Simulation summary

one-shot HSE06 on r²SCAN+rVV10 orbitals and geometries predicts that an isolated slab with 6 metal-atom layers built from bulk ferroelectric Pca21 HfO$_{2}$ in the (111) orientation (polar axis c, with 1 × (OH⁻ added on the positive face and H⁺ added on the negative face), doped with 1 La for Hf and 1 interstitial H per 45 Å² cell, dopants in the middle layers) (remark: not checked against measurements) has an E$_{sol}$ vs. La$_{2}$O$_{3}$ (hexagonal, consumed), H$_{2}$O (consumed) and HfO$_{2}$ (monoclinic, released) of 0.664 eV per La.

PBEsol on r²SCAN+rVV10 geometries gives a free-standing (-111) film of 6 cation layers cut from monoclinic (P21/c) ZrO2 (with 2 H2O taken up on each face, doped with 2 La for Zr and 1 O vacancy per 44 Å² cell, dopants in the second cation layer) (remark: not checked against measurements) a solution energy (hexagonal La$_{2}$O$_{3}$ consumed, monoclinic ZrO$_{2}$ formed) of 0.551 eV per La.

LDA on r²SCAN+rVV10 geometries gives an isolated slab with 6 metal-atom layers built from bulk ferroelectric Pca21 Hf$_{0.5}$Zr$_{0.5}$O$_{2}$ in the (001) orientation (P ∥ c, Hf/Zr layer-ordered, 1×2 supercell, passivated by 2 OH⁻ on the +P face and 2 H⁺ on the −P face, 2 La_Hf + 1 V_O per 53 Å², dopants in the central layers) (remark: not checked against measurements; includes a rearrangement of a face) a solution energy (hexagonal La$_{2}$O$_{3}$ consumed, monoclinic HfO$_{2}$ formed) of 0.014 eV per La.